Calculated properties

According to r2SCAN+rVV10, wurtzite GaN with 16.7% Zn and 8.33% Nb on the cation sublattice (cell and ions relaxed to zero stress, single Ga36Zn8Nb4N48 SQS cell) (remark: not checked against measurements) has a static k value perpendicular to the c-axis at fixed strain of 10.91 and a static dielectric constant along c at fixed strain of 12.32.

At the r2SCAN meta-GGA level, wurtzite GaN doped with 41.7% Sc on the cation sites ((0001) epitaxial film, -2% biaxial strain, alloy modeled by one Ga28Sc20N48 SQS) (remark: not checked against measurements) shows a static k value perpendicular to the c-axis at fixed strain of 10.64 and a static dielectric constant along c at fixed strain of 12.54.